DFT results

When a surface Cu atom (bonded to 9 Cu, and to As of the adsorbate; 0.1 Å above the adsorbate-free surface's top heavy atom) beside intact adsorbed AsMe3 on pristine Cu(111) (coverage = 1.14/nm2) is calculated with RPBE ΔSCF on r2SCAN+rVV10 geometries (remark: its lab check passed, but had no case like this), the BE(Cu 2p3/2) relative to the Fermi edge with single-line experimental calibration is 933.01 eV and the ΔBE(Cu 2p3/2) vs. the substrate peak is 0.20 eV.